First-principles data

rhombohedral Bi (space group R-3m), (0001) surface, 15.3 Å film / GGA-PBE (remark: doubtful: it includes the strain energy of another functional's geometry) / E_surf 0.16 J m-2 [expt.: Bi (phase not stated): mean surface energy = 0.55 J/m² (523 K)]
fcc gold, In(Au) center, with 12.5% indium / MS2 (remark: doubtful: the k-mesh, or the interpolation on it, may be too coarse) / near-Fermi-level density of states (DOS, window half-width ≈ 0.4 eV) 0.289 states/eV per atom